DFT results

fcc Cu Σ3(111)[1-10] symmetric tilt GB (coherent twin) with Mn solute, sitting substitutionally on Cu positions, solute excess counted as 6.02 solute atoms per nm² by r2SCAN + Landauer transport (remark: this method missed its lab check on pure metals' clean boundaries; the solute hardly binds there; the solute's site lies off the boundary plane; what a magnetic solute adds depends strongly on the functional; may not be converged) -> specific resistance added to the clean boundary's 0.17 fΩ m², specific resistance 0.195 fΩ m², mean electron reflection probability 17.9 %, Landauer conductance per area 0.9163 ×10¹⁵ S/m²